r2SCAN shifted to the HSE06 gap with spin–orbit coupling run on trigonal Tl3Bi(AsO4)2 in P-3m1, trigonal finished: refractive index at 589 nm (across c) = 2.22, refractive index at 589 nm (along c) = 2.29